1. V_O + F near the interface of a-SiO$_2$ on a-InGaZnO$_4$ (model 2), 0.5 Å into the amorphous InGaZnO4 from interface 1: HSE06 (remark: one site in one model; shallow levels aren't counted) q for E$_{VBM}$ ≤ E$_F$ ≤ E$_{CBM}$ in a-InGaZnO$_4$ 1 e
2. tungsten substituting for gallium near the interface of amorphous Al$_2$O$_3$ on amorphous InGaZnO$_4$, 0.5 Å into the amorphous InGaZnO4 from interface 1: TASK (remark: one site in one model; shallow levels aren't counted; includes a wider rearrangement of the stack) q for E$_{VBM}$ ≤ E$_F$ ≤ E$_{CBM}$ in a-InGaZnO$_4$ 3 e
3. oxygen vacancy (V_O) close to the interface between amorphous HfO$_2$ and amorphous InGaZnO$_4$, 1.9 Å into the amorphous HfO2 from interface 1: TASK (remark: one site in one model; shallow levels aren't counted; includes a wider rearrangement of the stack; a lower structure may be missing) q for E$_{VBM}$ ≤ E$_F$ ≤ E$_{CBM}$ in a-InGaZnO$_4$ 2 e